{"formula": "V2Pd6Cu", "sg": "Fmmm", "xc": "r²SCAN", "elastic modulus c11 [GPa]": 226, "elastic modulus c12 [GPa]": 154, "elastic modulus c13 [GPa]": 148, "elastic modulus c22 [GPa]": 233, "elastic modulus c23 [GPa]": 147, "elastic modulus c33 [GPa]": 239}
{"formula": "K2Sn(BO3)2", "sg": "R-3m", "xc": "HSE", "calculated minimum vertical gap between the valence and conduction bands [eV]": 4.31, "calculated electronic band gap Eg with SOC included [eV]": 4.31, "calculated minimum direct band gap with spin-orbit coupling [eV]": 4.31}
{"formula": "LaCu10In", "sg": "Pmmm", "xc": "r²SCAN", "magnitude of e²qQ/h at the In site [MHz]": 229, "highest-frequency In NQR line [MHz]": 38.1}
{"formula": "NaZnPuO5", "sg": "C2/c", "xc": "r²SCAN", "magnitude of the spin contribution to the plutonium magnetic moment in the presence of SOC [Bohr magnetons]": 1.04}
{"formula": "VRhIrGa", "sg": "I-4m2", "xc": "r²SCAN", "V 3d orbital occupancy per atom": 3.7, "occupied V 3d band center relative to the Fermi level [eV]": -2.57, "Rh 4d orbital occupancy per atom": 8.3, "occupied Rh 4d band center relative to the Fermi level [eV]": -3.16, "Ir 5d orbital occupancy per atom": 8.0, "occupied Ir 5d band center relative to the Fermi level [eV]": -3.45}
{"formula": "Ca6Zn2N", "sg": "Fm-3m", "xc": "r²SCAN", "DOS at the Fermi level [per eV per atom]": 0.60}
{"formula": "ZrTi2ZnN", "sg": "P4/mmm", "xc": "r²SCAN", "mean combined spin moment of each Ti atom and the polarization it induces [Bohr magnetons]": 0.48}
{"formula": "Y2MoCoSi2C", "sg": "Cm", "xc": "r²SCAN", "enthalpy of formation [eV per atom]": -0.63}